Simulation summary

MACE-MPA-0 (machine-learned potential) predicts that OsCu5 (space group No. 65) has an energy of formation of 0.28 eV per atom. LDA gives V5RhSi2 (space group P-4m2) (remark: doubtful: it includes the strain energy of another functional's geometry) an energy of formation of -0.60 eV per atom. r2SCAN+D3(BJ) predicts that ScAlBi2O6 (space group No. 8) has an energy of formation of -2.40 eV per atom. SCAN predicts that Mg2CdZnO4 (space group No. 115) has an energy of formation of -2.16 eV per atom. LDA gives Pb2Si3C3 (space group Pm) an energy of formation of 0.37 eV per atom. PET-MAD-S 1.6 (machine-learned potential) predicts that RbLiHgF6 (space group P312) has an energy of formation of -1.96 eV per atom. r2SCAN+SOC gives Ca4BiTeSBr (space group No. 119) an energy of formation of -1.82 eV per atom. PBEsol gives Zr2PdGe (space group No. 123) an energy of formation of -0.63 eV per atom. PBEsol predicts that Be2PbS3 (space group No. 164) has an energy of formation of -0.48 eV per atom. r2SCAN predicts that LiGaS2 (space group No. 115) has an energy of formation of -1.19 eV per atom. SCAN+rVV10 predicts that Mo3SnS7Te (space group No. 156) has an energy of formation of -0.63 eV per atom. WC predicts that NbWRuC3 (space group No. 8) (remark: doubtful: it includes the strain energy of another functional's geometry) has an energy of formation of -0.06 eV per atom. LDA gives VMnSe2 (space group P-4m2) (remark: doubtful: it includes the strain energy of another functional's geometry) an energy of formation of -0.43 eV per atom. HSE06 gives BaSr3S4 (space group P4/mmm) an energy of formation of -2.31 eV per atom. r2SCAN+SOC gives YLuAl6 (space group No. 187) an energy of formation of -0.45 eV per atom. r2SCAN gives FeCo3Ni2Zn2N2 (space group Fmmm) an energy of formation of -0.11 eV per atom. rMS-RPBEl predicts that LaAl2Si2 (space group No. 164) has an energy of formation of -0.41 eV per atom. HSE06 gives Ti2NP (space group No. 194) an energy of formation of -1.54 eV per atom. r2SCAN gives InAl2Ga2PAs4 (space group No. 8) an energy of formation of -0.52 eV per atom. PET-MAD-S 1.6 (machine-learned potential) predicts that Y2AuCu (space group No. 123) has an energy of formation of -0.58 eV per atom. AM05 gives HfTi3Ta4Ge4 (space group No. 107) (remark: doubtful: it includes the strain energy of another functional's geometry) an energy of formation of -0.51 eV per atom. PBEsol predicts that La2Pd2SiAs (space group No. 187) has an energy of formation of -1.09 eV per atom. PBEsol predicts that ordered WGe0.2Si0.8 (space group No. 123) has an energy of formation of 0.10 eV per atom. vdW-DF-cx gives LiAsN2 (space group No. 122) an energy of formation of -0.24 eV per atom. LDA gives TiNb2Si2C5 (space group P3m1) (remark: doubtful: it includes the strain energy of another functional's geometry) an energy of formation of 0.00 eV per atom. RPA@r2SCAN gives HfTiMnNi (space group No. 99) an energy of formation of -0.30 eV per atom. PET-OMat-S (machine-learned potential) predicts that InAg4Sn (space group No. 12) has an energy of formation of -0.02 eV per atom. rVV10 gives Li3Ga3SSe5 (space group Cm) an energy of formation of -0.68 eV per atom. r2SCAN+D3(BJ)-ATM gives Na2HgSiSe4 (space group No. 121) an energy of formation of -0.76 eV per atom. SCAN predicts that Al2B2P3Sb (space group R3m) (remark: doubtful: it includes the strain energy of another functional's geometry) has an energy of formation of -0.23 eV per atom. optB88-vdW predicts that NaICl2 (space group No. 194) has an energy of formation of -1.26 eV per atom. SCAN+rVV10 gives GeSbSe3 (space group R3m) an energy of formation of -0.18 eV per atom.